Within SevenNet-0+D3(BJ) (machine-learned potential), YInN2 [No. 11] ((010) in-plane biaxial strain of +3%) is found to have a strain-induced change in total energy of 20.02 meV atom⁻¹ and an avg. in-plane stress (+ = tension) of 7.492 GPa.
L10 NiFe [P4/mmm] (+0.75% uniaxial strain along [001]) was studied in PET-OMat-S (machine-learned potential), where its strain-induced change in total energy equals 0.341 meV atom⁻¹ and its σ_uniaxial (tensile > 0) equals 1.296 GPa.
Within SevenNet-0 (machine-learned potential), Ta3SnS6 [No. 193] ((11-20) in-plane biaxial strain of +2%) is found to have a strain-induced change in total energy of 6.094 meV atom⁻¹ and an avg. in-plane stress (+ = tension) of 2.188 GPa.
Within GGA-PBE, Cu2Al2SbPCl2 [No. 5] ((100) in-plane biaxial strain of +1.6%) is found to have a strain-induced change in total energy of 3.104 meV atom⁻¹ and an avg. in-plane stress (+ = tension) of 1.244 GPa.